Calculated properties

We ran r2SCAN+rVV10 with HSE06 band edges on cubic ZnS(110) covered by cubic ThN(100) (remark: this method failed a lab check: a barrier's change between two metals on one substrate) and found that its electron barrier is 1.21 eV and its hole barrier is 2.20 eV.